r2SCAN+rVV10 predicts that Gd6FeBi2 (P-62m) has a largest atomic magnetic moment of 7.52 μ_B, a μ0M of 2.09 T and an abs(P(EF)) of 40 %.

DFT-r2SCAN predicts that K₂Na₂O(O₂) (No. 187) has a cell volume per atom of 16.1 Å³/atom.

DFT-r2SCAN gives BaLa(BO₃)(CO₃) (No. 11) a bulk modulus B0 of 73 GPa.

DD-r2SCANH with spin-orbit coupling predicts that CsCuThTe3 (Cmcm) has an excess of the smallest direct bandgap over the fundamental bandgap at the DD-r2SCANH level of 0.10 eV.

r2SCAN+D4 predicts that AuS₂At (No. 12) has a magnetic moment of 0.00 μB/atom.

DFT-r2SCAN predicts that NaAuF₆ (No. 225) has a cell volume per atom of 18.1 Å³/atom.

DFT-r2SCAN predicts that CaSO₄ (No. 121) has a density of 3.01 g/cm3 and a cohesive energy Ec of 5.10 eV atom⁻¹. When CaSO4 (Cmcm) is measured, the cohesive energy is 2887.8 kJ/mol (298.15 K, enthalpy of atomisation at 298 K). When CaSO4 (anhydrite, Cmcm) is measured, the density is 2.9 g/cm³ (specific gravity).

r2SCAN+rVV10 gives WSi₂N₄ (No. 194) a modulus of rigidity of 102 GPa and a tensile modulus of 248 GPa.